{"formula": "HfC", "sg": "Fm3̄m", "case": "Bᵢ, in 1 bar B₂H₆ + 1 bar H₂, provided no compound precipitates", "xc": "r²SCAN", "remark": "not checked against measurements", "log₁₀ c_eq (dissolved B atoms per host atom, T = 100 °C)": -33.6, "log₁₀ c_eq (dissolved B atoms per host atom, T = 400 °C)": -16.1, "log₁₀ c_eq (dissolved B atoms per host atom, T = 800 °C)": -7.9}
{"formula": "ZrC", "sg": "Fm3̄m", "case": "Bᵢ, in 1 bar B₂H₆ + 1 bar H₂, provided no compound precipitates", "xc": "RPBE on rescaled r²SCAN geometries", "remark": "not checked against measurements", "log₁₀ c_eq (dissolved B atoms per host atom, T = 100 °C)": -26.2, "log₁₀ c_eq (dissolved B atoms per host atom, T = 400 °C)": -12.0, "log₁₀ c_eq (dissolved B atoms per host atom, T = 800 °C)": -5.4}